Calculated properties

Task: estimate the r2SCAN+rVV10 result for CoAu3 (Pm-3m, No. 221) (on the lattice of CoPt3) (remark: doubtful).
Answer: magnetic moment per atom 0.5 μB/atom

Q: What does HLE17 give for Hf2PtS6 (C2/m) (at 6 GPa)?
A: The calculated band-gap energy is 1.0 eV.

Q: What does LDA give for Sc2Pt6B (Fm-3m) (remark: doubtful: the average over energy may be far from the value at the Fermi level itself, and can even change the other way)?
A: The D(E) averaged from about 0.2 eV below to about 0.2 eV above E_F is 0.740 states/eV per atom.

Q: What does PBEsol give for Pb3Zn2S4Se (R3m, No. 160)?
A: The V/N is 22 A^3/atom.